Computed values

- Ga3AlN2As2 (Cm), (010) surface, 5.3 Å film: r²SCAN E_vac − E_VBM 5.27 eV
- Ge2SeTe (Cm), (010) face, 6.1 Å thick film: r²SCAN E_vac − E_VBM 5.22 eV